DFT results

Ga2AlAsP2 (C2) by SevenNet-0 (machine-learned potential) (remark: doubtful: the cell and its end members may not have kept one structure) -> excess enthalpy over a mechanical mixture of F222 Ga₂AlAs₃ and F222 Ga₂AlP₃ 22.25 meV atom⁻¹